First-principles data

[transition-state theory on HSE06-D3(BJ)//r²SCAN+rVV10 (no better than guessing on published processes)] amorphous WO3 with 4.1 OH per nm² (a model of tungsten's native oxide) versus methylated amorphous SiO2 (a model of SiOCH), with 2.8 Si-CH3 and 1.4 OH per nm², initial uptake of bis(ethylcyclopentadienyl)ruthenium after the inhibitor bis(dimethylamino)dimethylsilane (100 Pa; a layer with a one-molecule gap in each cell wherever it stays, which leaves SiOCH with none), 10 Pa precursor partial pressure (remark: r2SCAN+rVV10 missed its lab check on sticking probabilities; first steps on ideal surfaces, not a film's selectivity; one patch of a glass that a learned potential made; the slab may have a lower form; this approach missed its lab check on selectivity; uptake on SiOCH may be too high; uptake on oxidised W is rough): log10 of the uptake rate on oxidised W over that on SiOCH at 250 °C = 3.7, log10 of the uptake rate on oxidised W over that on SiOCH at 350 °C = 2.3